compound & symmetry & system & theory & remark & ΔE_seg (site adjacent to the fault plane, nearest position, negative = segregation favored) [eV] \\
\hline
cubic tantalum (Ta) & Im-3m & Ta-site Ge at the energy barrier top for 1/2[1-11] shear on (110) & RPBE on r²SCAN geometries & not checked against measurements & -0.294 \\